First-principles data

DFT-LDA run on LaScIn4 (P6/mmm) finished: enthalpy of formation = -0.48 eV per atom
rVV10 run on Br₄Cu₂I₂Te (P1̄) finished: enthalpy of formation = -0.53 eV per atom
HSE run on Ca₃In₂Mg₃ (P6̄2m) (remark: doubtful: it includes the strain energy of another functional's geometry) finished: enthalpy of formation = -0.21 eV per atom
MACE-MPA-0 (machine-learned potential) run on C₂Nb₂Zr (R3̄m) finished: enthalpy of formation = -0.66 eV per atom
DFT-LDA run on Fe₂GaNi₂ (R3̄m) (remark: doubtful: it includes the strain energy of another functional's geometry) finished: enthalpy of formation = -0.12 eV per atom
r²SCAN run on Nb₂NiRuSn₂ (I4̄2d) finished: enthalpy of formation = -0.35 eV per atom
GGA-PBEsol run on Cs₅F₄H (C2/m) finished: enthalpy of formation = -2.17 eV per atom
TM run on AuScZnZr (P4mm) (remark: doubtful: it includes the strain energy of another functional's geometry) finished: enthalpy of formation = -0.45 eV per atom